Calculated properties

| crystal | symmetry | system | functional | remark | surface energy σ [J/m2] | experiment |
|---|---|---|---|---|---|---|
| PbSn2I6 | P-31m | (11-23) surface | r2SCAN | - | 0.09 | - |
| triclinic YBiSc2(BO3)4(100) surface | P1 | - | r2SCAN | - | 0.80 | - |
| Zn4GaAl5S12 | P1 | (01-1) surface | r2SCAN | - | 0.42 | - |
| triclinic In8Ge6O20(BO4)(PO4) | P1 | (10-1) surface | r2SCAN | - | 1.15 | - |
| monoclinic palladium germanide Pd5Ge3(110) surface | C2/c | - | r2SCAN | - | 1.12 | - |
| monoclinic sodium titanium nitride Na3Ti14N18(102) surface | C2/m | - | r2SCAN | - | 0.96 | - |
| Ca3In2Te4 | P-3m1 | (0001) surface | r2SCAN | - | 0.20 | - |
| Rh2HfSn | P63/mmc | (10-11) surface | r2SCAN | - | 1.75 | - |
| trigonal Al(NH3)PO4(2-1-11) surface | P3 | - | r2SCAN+D4 | - | 1.07 | - |
| trigonal C8H(0001) surface | P-3m1 | - | r2SCAN+rVV10 | - | 0.18 | - |
| monoclinic CaNiSi2O6(010) surface | C2/c | - | r2SCAN+U | - | 1.08 | - |
| Ba3ZnO4 | P4/mmm | (111) surface | r2SCAN | - | 0.65 | - |
| hexagonal neodymium cobalt silicide NdCo3Si2(10-11) surface | P6/mmm | non-spin-polarized | r2SCAN | - | 2.04 | - |
| orthorhombic BeGeP2(110) surface | Pna21 | - | r2SCAN | - | 1.00 | - |
| orthorhombic carbon(011) surface | Immm | - | r2SCAN+rVV10 | - | 0.10 | C (graphite, P63/mmc): mean surface energy = 0.11 J/m² (powder) |
| monoclinic Li2Ta5Ru3Ir3Al2Sn3(11-2) surface | C2 | - | r2SCAN | may be polar | 2.25 | - |
| monoclinic actinium cobalt silicide AcCo2Si2(011) surface | P21/c | non-spin-polarized | r2SCAN | - | 1.42 | - |
| tetragonal strontium lanthanum bismuth telluride Sr4LaBiTe4(001) surface | I4/m | - | r2SCAN+rVV10 | - | 0.47 | - |
| Ni3Zn2Si | P4/mmm | (103) surface, no spin | r2SCAN | - | 1.48 | - |
| orthorhombic NiSeS(013) surface | Imma | non-spin-polarized | r2SCAN | - | 0.53 | - |
| Mg16Sb8N23F | P1 | (001) surface | r2SCAN | may be polar | 1.28 | - |
| tetragonal tantalum nickel telluride Ta3Ni11Te2(001) surface | I4/mmm | non-spin-polarized | r2SCAN | - | 0.08 | - |
| Y6WO12 | R-3 | (0001) surface | r2SCAN+rVV10 | - | 1.06 | - |
| orthorhombic yttrium copper oxide Y2Cu2O5(102) surface | Pna21 | - | r2SCAN | may be polar | 1.15 | - |